First-principles data

A defect pair of O in an interstitial position and an Al vacancy in Al₃Ti (I4/mmm) (vacancy on the 4d Al site, in a hole beside the vacant site, D022 structure) was studied in LAK + defect scattering theory (remark: not checked against measurements), where its Tr(Δρ0)/(3c) (c → 0) equals 26.5 μΩ cm per at.%.
Within r2SCAN+rVV10, a free-standing rutile (P42/mnm) GeO₂(110) slab with 6 cation layers (2×1 cell, bare, 2 N and 1 V_O per 36 Å² cell with N substituted for O, dopants in the second cation layer) (remark: not checked against measurements) is found to have an avg. bond-vector change (far from dopants) of 0.01 Å.
Within DD-PBE0 on HSE06 geometries, Mo on the Si site in 4H-SiC (4H polytype, charge -1, spin 3/2, on the quasi-cubic site of Si, about Cs symmetry, nucleus: Si with 4 C at 1.83 to 1.89 Å, 3.12 Å from the atom with the most spin, mean of 2 alike) is found to have a N↑ − N↓ in the atom's Voronoi cell of 0.037 electrons.
A defect pair of P on the Si site and Y on the Hf site in HfSiO₄ (I4₁/amd) (charge 0, atom: P with 4 O at 1.53 to 1.55 Å, part of the defect) was studied in PBEsol ΔSCF on r2SCAN geometries (remark: such values missed their lab check, which had only other elements), where its P 2p XPS chemical shift vs. P on the Si site (q = +1) equals -0.43 eV.
a bilayer of H-MoSeTe (Se-Mo-Te from the bottom) on H-MoSeTe (Te-Mo-Se from the bottom) in AbA CbC stacking (sites labeled bottom to top, uppercase for anions and lowercase for cations) was studied in rev-vdW-DF2 with spin-orbit coupling (remark: not checked against measurements), where its calculated band gap Eg equals 0.61 eV.
Within HSE, N_Si + H near the HfO₂/Si(001) interface (in the silicon layer, 8.2 Å away from interface 2 with HfO₂, bottom (001) face) (remark: one site in one model) is found to have a net spin polarization N↑ − N↓ in charge state +2 of 0.00 μ_B.
Within r²SCAN, NiSi (Pnma) (MnP-type, b < a < c, uniaxial strain perpendicular to (001), transverse lattice vectors fixed) (remark: the structure may change to another form before the highest stress; past the first instability in r2SCAN) is found to have a volume change at 20.2% tensile strain of 20.3 %, a volume change at 21% tensile strain of 21.0 %, a volume change at 21.8% tensile strain of 21.8 %, a volume change at 22.5% tensile strain of 22.5 %, a volume change at 24% tensile strain of 24.0 % and a volume change at 27% tensile strain of 27.0 %.
Within HSE06//r2SCAN+rVV10, the reaction O(surface) + F2(g) → 2 F(surface) + 1/2 O2(g) on initially bare m-WO₃(001) after substitution of 2.8 O/nm² by 2 F per O removed (simulation cell with a 1.08 nm² cross-section parallel to the surface) (remark: not checked against measurements) is found to have a coverage-averaged reaction energy, 0 → this coverage of -3.71 eV.
Within HSE06 ΔSCF on r2SCAN+rVV10 geometries, a surface Ga atom (bonded to 3 N, and to Pt of the adsorbate; level with the adsorbate-free surface's top heavy atom) beside reacted Pt(MeCp)Me3 (split into C8H13Pt (on Ga and N) and CH3 (on Ga)) on pristine GaN (10-10) facet (surface concentration Γ = 1.01 nm⁻²) (remark: its lab check passed, but had no case like this; its calibration, in a metal, may not carry over; other products may be lower) is found to have a Ga 2p3/2 BE (vs. E_vac of the adsorbate-free surface, one-point calibration to experiment) of 1121.53 eV.
The reaction O-SiH2(NHtBu)* + HCOOH → O-SiH2(O2CH)* + tBuNH2 (co-reactant's ligand exchange; following O-H* + SiH2(NHtBu)2 → O-SiH2(NHtBu)* + tBuNH2; the grafted Si is bonded to one O of the surface) on (101)-oriented alpha-cristobalite SiO₂ with a silanol number of 4.9 OH/nm2 (all single silanols) (calculated in a cell of 1.63 square nanometers) was studied in r2SCAN+rVV10 (remark: the saddle covers only a later part of the step), where its TS bond length of the new H-N bond equals 1.05 Å, its TS bond length of the new Si-O bond equals 2.03 Å, its saddle-point distance R(O···H) of the bond broken in the reaction equals 1.71 Å and its saddle-point distance R(Si···N) of the bond broken in the reaction equals 1.88 Å.
One helium atom captured by a single vacancy in Pd (Fm-3m) (He coordinated by 12 Pd, vacancy formation energy included, referenced to He gas) was studied in PBEsol on rescaled r2SCAN geometries (remark: not checked against measurements; run without spin, though r2SCAN would give the crystal moments), where its E_sol (no ZPE) equals 2.55 eV and its zero-point-corrected dissolution energy (zero-point term from r²SCAN) equals 2.62 eV.
Randomly placed W atoms on Rh sites in RhAl (Pm-3m) (6.1 per 100 lattice sites, or 12% of the Rh sites) was studied in GGA-PBEsol, where its DOS at EF equals 0.29 states/(eV atom).
A Ga atom (bonded to 4 O at 1.80 to 1.88 Å) (the higher in coupling of 2 such) in amorphous Ga-Zn mixed oxide with a molar Ga-to-Zn ratio of 5:1 (non-defective cell, melt-quench realization 4) was studied in LAK on r2SCAN geometries (remark: such values missed their lab check; a learned potential made the glass), where its gallium-71 quadrupolar coupling C_Q equals 27.0 MHz.
a near-interface V_As in a pseudomorphic In₀.₅Al₀.₅As/In₀.₅Ga₀.₅As(001) heterostructure (0.7 Å into the In0.5Ga0.5As from interface 1, at a site bonded to 1 Al + 1 Ga + 2 In) was studied in HSE (remark: one site in one model; this method missed its lab check), where its a_iso (69Ga, atom with the most spin, q = 0) equals 2001.7 MHz.
the reaction Si3H8* → SiH3SiH2SiH2* + H* on Si-terminated NiSi2(111) precovered with 1.7 PF3 per nm² (1.15 nm² cell) was studied in rev-vdW-DF2 (remark: this method missed its lab check on clean surfaces' barriers; only an estimate, as no saddle converged), where its activation energy from the adsorbed reactant equals 0.73 eV and its Ea,app (from the gas-phase reactant) equals 0.12 eV.
Within DD-PBE0 on r2SCAN geometries, an extra Ir atom in amorphous CaMgSi2O6 (mean over cells' lowest sites) (remark: not checked against measurements; a learned potential made the glass) is found to have a (+3/+2) defect level above the top of the valence band of 3.68 eV, a (+2/+1) defect level above the top of the valence band of 4.06 eV, a (+1/0) defect level above the top of the valence band of 4.73 eV and a (0/-1) defect level above the top of the valence band of 4.77 eV.
Within r²SCAN, diffusion of the interstitial N along the coincidence interface of C54 TiSi2(001) with Ti-terminated TiN(111) (TiN strained -3.1% and -3.6% to fit a 7:19 ratio of surface cells at 4.2° rotation, in the setting with a shortest and c longest) (remark: this method missed its lab check; an idealized interface; the host has moments that may be an artifact; not relaxed in its magnetic state; the interface was relaxed in a higher electronic state) is found to have a ΔEm ([110]) of 1.92 eV, an in-plane hopping barrier perpendicular to [110] of 1.92 eV, an excess migration barrier over bulk for the easiest direction of 0.99 eV and a migration barrier in the easiest direction minus the bulk's, plus the segregation energy of -1.39 eV.
P21/c HfO₂ with 3.12% of the cations replaced by Sr and 3.12% by W (fully relaxed Hf₃₀SrWO₆₄ supercell, one special quasi-random structure) was studied in LDA (remark: not checked against measurements), where its average high-frequency dielectric constant ε∞ equals 5.07.
A defect pair of Ba on the Hf site and an O vacancy in monoclinic HfO₂ (charge -3, spin 1/2, on the O site with 3 Hf at a mean 2.08 Å, about C1 symmetry, nucleus: O with 4 Hf at 2.11 to 2.41 Å, 2.41 Å from the atom with the most spin) was studied in r2SCAN on HSE06 geometries, where its electric quadrupole interaction constant eQV_zz/h of O-17 equals -0.82 MHz and its N↑ − N↓ in the atom's Voronoi cell equals 0.012 electrons.
Within DD-PBE0 on HSE06 geometries, a defect pair of Au on a lattice site and vanadium in an interstitial position in diamond cubic Si (charge -1, spin 3/2, about C3v symmetry, nucleus: Au with 4 Si at 2.31 to 2.46 Å and 1 V at 2.61 Å, part of the defect, 2.61 Å from the atom with the most spin) (remark: transition-metal guests' couplings missed their lab check; sensitive to the k-mesh) is found to have a ¹⁹⁷Au isotropic hyperfine coupling constant of 20.8 MHz and a ¹⁹⁷Au anisotropic hyperfine coupling b (A∥ = a + 2b) of 1.30 MHz.
Within r²SCAN, decohesion between adjacent (0001) planes in Ti₅Si₃ (P6₃/mcm) (Mn5Si3-type structure, cut between atomic planes 1.28 Å apart, with Ti outermost on one side and Ti and Si on the other) (remark: r2SCAN probably overstates the clean faces' magnetism) is found to have an unrelaxed separation energy at an opening displacement of 1.05 Å of 2.232 J m-2, an unrelaxed separation energy at an opening displacement of 1.4 Å of 2.848 J m-2, an unrelaxed separation energy at an opening displacement of 1.9 Å of 3.448 J m-2, an unrelaxed separation energy at an opening displacement of 2.6 Å of 3.898 J m-2, an unrelaxed separation energy at an opening displacement of 3.6 Å of 4.141 J m-2 and an unrelaxed cleavage energy at full separation of 4.277 J m-2.
Ge on the La site in hexagonal La₂O₃ (charge -2, spin 1/2, about C1 symmetry, nucleus: Ge with 2 O at 1.94 to 1.98 Å and 1 La at 3.25 Å, part of the defect and with the most spin) was studied in PBEsol on HSE06 geometries (remark: this charge is never the stable one; the sign means little, as η is near 1), where its CQ(⁷³Ge) equals 35.7 MHz.
Within ωB97M-V//ωB97X-D3(BJ), the gas-phase dissociative ionization e⁻ + GeMe3(SMe) → GeMe3 + SMe⁺ (rearranged) + 2 e⁻ (remark: not checked against measurements) is found to have a reaction threshold energy from thermochemistry at 0 K of 11.23 eV.
F on O's site next to Ge on Ga's site in β-Ga2O3 (C2/m) (charge 0, on the O site with 3 Ga at 1.84 to 1.94 Å and the Ga site with 4 O at 1.84 to 1.87 Å, atom: Ge with 3 O at 1.84 to 1.91 Å and 1 Ga at 2.60 Å, part of the defect) was studied in PBEsol ΔSCF on r2SCAN geometries (remark: such values missed their lab check), where its Ge 2p XPS chemical shift vs. Ge on the Ga site (q = +1) equals -1.72 eV.